Q: What does r2SCAN+rVV10 give for the point defect Ti_i in 2H-MoS2 (space group P6_3/mmc) (remark: this charge state isn't settled)?
A: The Bader charge of the Ti atom in charge state 0 is 1.44 e.

Task: estimate the rev-vdW-DF2 result for an ordered monolayer of the alcohol C8H18O (R-OH → RO* + ½ H2, R = octyl) on bare Ru(0001) (3.97 molecules per nm², 1 per cell).
Answer: number of gauche defects in the chains 0 per cell, average number of molecule–surface bonds 3 per molecule and average distance from the adsorbate's O to the surface Ru atoms it is bonded to 2.18 angstrom

Q: What does DFT (r2SCAN) give for interstitially incorporated H close to where the HfO2/SiO2 stack meets a strained Si0.5Ge0.5(001) layer pseudomorphic to Si (3.0 Å into the amorphous SiO2 from interface 2, the first interface of SiO2 with HfO2, bonded to 1 O at charge +1, bonded to 1 Si at charge -1) (remark: one site in one model; shallow levels aren't counted)?
A: The thermodynamically stable charge state for all Fermi levels in the Si0.5Ge0.5 gap is -1 e.

Q: What does RPBE on r2SCAN geometries give for platinum on the molybdenum sublattice at the (110) stacking fault in MoSi2 (space group I4/mmm) (rigid-body shift (1/4)[1-11]) (remark: not checked against measurements)?
A: The segregation energy at the site closest to the fault plane (negative = bound) is 0.415 eV and the minimum segregation energy among sites near the fault, negative if attractive is -0.089 eV.

Q: What does PBEsol ΔSCF on r2SCAN+rVV10 geometries give for a C atom (in C5H5Mg; bonded to H, 2 C and Mg; one of 2 alike) of the adsorbed product of the step N-H* + MgCp2 → N-Mg(C5H5)* + CpH on β-Si3N4(0001) surface with 6.0 NH2 and 6.0 NH groups per nm² (surface coverage 0.67 nm⁻²) (remark: its lab check passed, but had no case like this; the product may have lower forms)?
A: The EB(C 1s) (adsorbate-free surface E_vac = 0, calibrated to one experimental line) is 287.84 eV.

Q: What does r2SCAN+rVV10 give for the etch step Cl2(g) → 2 Cl (each on 3 Cu) (Cl2 breaking its Cl-Cl bond) on Cu(111) at zero adsorbate coverage (0.88 nm² supercell) (remark: not checked against measurements; no saddle was found)?
A: The barrier height measured from the initial state of the reaction path is 0.00 eV.

Q: What does r2SCAN+rVV10//rev-vdW-DF2 give for scission of surface-bound RhH(PF3)4 into surface-bound RhH(PF3)3 and PF3 on Rh(111) (remark: the same calculation in rev-vdW-DF2 missed its lab check; no saddle was found on the path; the slab's lower magnetic state isn't used)?
A: The peak energy of the proposed reaction pathway with respect to the gaseous reactant is -2.22 eV.

Task: estimate the hybrid DFT (HSE06) result for interstitial He in 4H-SiC (space group P63mc) (in the lowest form on its migration path) (remark: a rival form or path lies close; not checked against measurements).
Answer: relaxation volume ΔV_rel of the 0 charge state 3.4 Å3

Q: What does CCSD(T)//ωB97X-D3(BJ) give for the CrO⁺ + Cl + 2e⁻ channel in electron ionization of gaseous CrOCl (remark: not checked against measurements; some of this molecule's thresholds have a large triples correction; spin-contaminated)?
A: The thermochemical threshold at 0 K is 12.61 eV.

Q: What does PBEsol on r2SCAN+rVV10 geometries give for perovskite CaTiO3:Zr (6 Zr_Ti per 8 f.u.) (space group P21, single quasi-random configuration, relaxed stress-free cell, referred to pseudocubic axes a ≤ b ≤ c) (remark: this method missed its lab check)?
A: The high-frequency dielectric constant along a is 4.99, the electronic dielectric constant ε∞ along b is 4.96 and the optical permittivity ε∞ along c is 4.80.

Task: estimate the LAK on r2SCAN geometries result for an O atom (bonded to 1 Ga and 2 Zn; to 1 Ga and 3 Zn without the defect; 2.24 Å from the defect) at interstitial H (charge -1; as a hydroxyl; nearest metals Zn at 2.4 Å, Zn at 2.4 Å, Ga at 2.5 Å, In at 2.9 Å and Ga at 2.9 Å) in low-density amorphous InGaZnO4 (5.53 g/cm³) (remark: such values missed their lab check; a learned potential made the glass; metals trap two of the electrons, and in HSE06 such forms are almost never as stable as charge +1; includes a lasting rearrangement of the glass).
Answer: ¹⁷O quadrupole coupling constant (C_Q) 3.74 MHz

Q: What does r2SCAN+rVV10 give for one Cl2 molecule in amorphous sp²-bonded BN (at one cell's lowest site, centred 2.63 Å from the nearest atom of the undisturbed glass, closest contact Cl to N 2.25 Å) (remark: not checked against measurements; the glass is a bond-switching model; for the intact gas, which may also react with the glass)?
A: The E_sol (vs. free gas, < 0 if bound) is 0.01 eV and the solution-energy zero-point correction ΔE_ZPE is 0.04 eV.